Computed values

When Pd<sub>2</sub>Pt<sub>3</sub> (R-3m) is calculated with r²SCAN, the theoretical band gap is 0.00 eV.

We ran HSE06 on AlNbI<sub>8</sub> (Cmcm) and found that its theoretical band gap is 1.46 eV.